CsNb3O6 [R-3] / r2SCAN / net magnetic moment: 0.00 μB/atom
orthorhombic Zr₃GaBiN₂ [Imm2] / r2SCAN / net magnetic moment: 0.00 μB/atom
monoclinic Cs₂₀IrAs₃S₁₆F₈ [C2] / r2SCAN / net magnetic moment: 0.00 μB/atom
orthorhombic NiZnSb [Pnma] / r2SCAN / net magnetic moment: 0.00 μB/atom
Rh2Bi [Pnma] / r²SCAN+rVV10 / net magnetic moment: 0.00 μB/atom
triclinic Mg₅Cd₂₄SnSe₃₀ [P1] / HSEsol / net magnetic moment: 0.00 μB/atom
alpha-PbO2-type GeO₂ / r²SCANh / net magnetic moment: 0.00 μB/atom
tetragonal Pr₇BiO₈I₈ [P4mm] / r2SCAN (remark: 4f moments left out) / net magnetic moment: 0.00 μB/atom
trigonal Sc₃V₆C₈ [P31m] / r2SCAN / net magnetic moment: 0.00 μB/atom
triclinic Ca₇NdAl₄Ta₄O₂₄ [P1] / r²SCAN+U (remark: 4f moments left out) / net magnetic moment: 0.00 μB/atom
monoclinic Ti₆CN₃ [P2₁/m] / r2SCAN / net magnetic moment: 0.00 μB/atom
orthorhombic LiTl₁₁Pa₄F₃₂ [Imm2] / PBE0 / net magnetic moment: 0.00 μB/atom
Ba10Tb20O39(O2) [Pm] / r2SCAN (remark: 4f moments left out) / net magnetic moment: 0.00 μB/atom
Mo8Si15S [P4mm] / r2SCAN / net magnetic moment: 0.00 μB/atom
trigonal AlNbTe₂ [P3̄m1] / PBEsol / net magnetic moment: 0.00 μB/atom
orthorhombic KNaWMo₂O₁₀ [P2₁2₁2₁] / r²SCAN+U+rVV10 / net magnetic moment: 0.00 μB/atom
monoclinic CaAg₂TiO₄ [C2/c] / HSE06 / net magnetic moment: 0.00 μB/atom
BeAu2O4 [Fddd] / r²SCAN+rVV10 / net magnetic moment: 0.00 μB/atom
AgSO3 [P321] / r²SCAN+rVV10 / net magnetic moment: 0.00 μB/atom
cubic Ca₃CdO₄ [Pm3̄m] / HSE06 / net magnetic moment: 0.00 μB/atom
trigonal Be₁₂GeSi₈B₃C₉N₃ [P31m] / r2SCAN / net magnetic moment: 0.00 μB/atom
trigonal Hg₃W₈Se₁₆ [P3̄m1] / r²SCAN+rVV10 / net magnetic moment: 0.00 μB/atom
LaTa2O6 [C2/m] / r2SCAN / net magnetic moment: 0.00 μB/atom
rhombohedral Li₂PbCd₂₁Se₂₄ [R3] / r²SCAN+rVV10 / net magnetic moment: 0.00 μB/atom